Simulation summary

Task: estimate the PBEsol result for ZnCd2SSe2 [P3m1].
Answer: atomic volume 25.0 Å^3/atom

Task: estimate the N12 result for ZrTi2Fe2Cu [I4mm].
Answer: atomic volume 14.0 Å^3/atom